Computed values

Q: What does DFT-r2SCAN give for Ca2In3 (space group Fdd2)?
A: The imaginary part of the interband dielectric function at 0.5 eV is 70, the imaginary part of the interband dielectric function at 0.75 eV is 49, the imaginary part of the interband dielectric function at 1 eV is 45, the imaginary part of the interband dielectric function at 1.25 eV is 39, the imaginary part of the interband dielectric function at 1.5 eV is 33 and the imaginary part of the interband dielectric function at 2 eV is 19.